According to PBE0-D3(BJ), the gas-phase reaction Ni(iPrCp)2 → Ni(iPrCp) + iPrCp has a shortest Ni-C distance to the leaving ligand in the reactant of 2.171 Å, a longest Ni-C distance to the leaving ligand in the reactant of 2.187 Å, a total Wiberg-Mayer bond order to the leaving ligand of 0.89, a Bader charge on the leaving ligand in the reactant of -0.42 e and an electronic dissociation energy to unrelaxed fragments of 385 kJ/mol.